Computed values

crystal  case  functional  remark  result
pristine ruthenium (0001) substrate  N atom (in H3N2; bonded to 2 H and N, and to Ru of the surface) of the adsorbed product of the step N2H4 → NHNH2* + H* (N2H4 dissociates at a bond to H), adsorbate coverage of 0.99 per nm²  PBEsol ΔSCF on r2SCAN+rVV10 geometries  not checked against measurements; the product may have lower forms  binding-energy shift ΔE_B of the N 1s level from that of N bound to 2 H and one N in gaseous N2H4 after addition of the adsorbate-free surface's work function φ -0.32 eV
N on O's site in amorphous InGaZnO4 (cooled at 3 K/ps)  at an O site originally bonded to Ga at 1.87 Å, Zn at 2.06 Å, In at 2.12 Å  DFT-r2SCAN  a learned potential made the glass; not checked against measurements, and a related check on crystals missed; a single hole may be bound too weakly; one site in one model  donor ionization energy (0/+) 0.86 eV; E_CBM - E(-/0) 0.88 eV; E(0/+) - E_VBM 0.49 eV; acceptor ionization energy (-/0) 0.47 eV
intermediate species in the vapor-phase ligand exchange of AlF3 with AlCl3 producing AlClF2 and AlCl2F  2S+1 = 1, both reactant-side and product-side bonds present  PBE0-D3(BJ)//ωB97X-D3(BJ)  not checked against measurements  enthalpy at 298 K with respect to the infinitely separated reactants -169.4 kJ mol⁻¹
SiH2Cl(ads) → SiH2(ads) + Cl(ads) on Si-terminated tetragonal MoSi2(112)  -  optB88-vdW//rev-vdW-DF2  the same calculation in rev-vdW-DF2 missed its lab check; the saddle is mainly another motion than the bond's breaking  activation barrier relative to the adsorbed reactant 0.76 eV
clean (110) surface of tungsten  reaction [C2H5O]* + HfI4 → I* + [C2H5O]HfI3 at a full inhibitor layer of ethanol (bound by EtOH → C2H5O* + ½ H2; 6.7 per nm²), A = 1.48 nm² per cell  r2SCAN+rVV10  not checked against measurements  E(adsorbed products) − E(separated reactants) -0.82 eV
NClBr → NBr + Cl (gas phase)  -  r2SCAN-D4//ωB97X-D3(BJ)  not checked against measurements  bond dissociation energy at 0 K 2.12 eV
SiH2Me2 adsorbed on bare Cu(111)  associative (non-dissociative) adsorption at 1.14 nm⁻²  vdW-DF2  the same calculation in r2SCAN+rVV10 missed its lab check  E_ads (negative for stable adsorption) -0.33 eV
free-standing (110) slab of polar orthorhombic (Pca21) ZrO2 with 8 cation layers  polar axis [001], H2O-covered surfaces (3 H2O/37 Å² each)  one-shot HSE06 on r2SCAN+rVV10 orbitals and geometries  not checked against measurements; sensitive to the arrangement of H; the k-mesh can miss a band edge  E_vac − E_CBM(bulk) averaged over both faces 1.01 eV
wurtzite AlN with 8.33% Zn and 8.33% Ge on the cation sublattice  stress-free, Al40Zn4Ge4N48 SQS supercell, one configuration  r2SCAN+rVV10  -  mean Z*_⊥(Al), perpendicular to c 2.56 e; average Born effective charge of Al, ∥ c 2.70 e; mean Z*_⊥(Zn), perpendicular to c 1.75 e; average Born effective charge of Zn, ∥ c 1.90 e; mean Z*_⊥(Ge), perpendicular to c 3.02 e; average Born effective charge of Ge, ∥ c 3.27 e
gaseous Ta(OMe)5  name: pentamethoxotantalum  ωB97M-V//ωB97X-D3(BJ)  not checked against measurements; the ion is at best metastable  adiabatic EA -0.16 eV; vertical photodetachment energy of the anion 0.66 eV
Cu lattice-matched in-plane to an Rh(111) substrate  -  DFT-PBEsol  the same calculation in r2SCAN+rVV10 missed its lab check on wetting  incremental formation energy per atom of layer 1 vs. unstrained bulk metal (negative values indicate wetting) -0.14 eV; energy per atom to add ML 2, referenced to strain-free bulk metal 0.00 eV; energy per atom to add ML 3, referenced to strain-free bulk metal 0.06 eV; change in surface energy on adding the first monolayer, relative to the bulk metal -0.36 J/m2; average energy per atom to desorb the whole first monolayer as free atoms 4.22 eV; burial energy per atom of the first monolayer, below the substrate's top layer 0.31 eV
gas-phase fragmentation of the GeH(NH2)⁻ anion to GeH⁻ and neutral NH2  -  ωB97M-V//ωB97X-D3(BJ)  not checked against measurements  energy change on dissociation at 0 K 2.78 eV